| formula | symmetry | theory | formation energy [eV/atom] |
|---|---|---|---|
| Cr5W2 | C2/m, #12 | DFT (PBEsol) | 0.10 |